Computed values

Li5SbO5 (C2/m) by GLLB-SC → effective mass of electrons 0.63 m_e
hexagonal Ga2SrP2 (P63/mmc) by HSE06@PBE → theoretical lowest direct band-gap energy E_dir 0.913 eV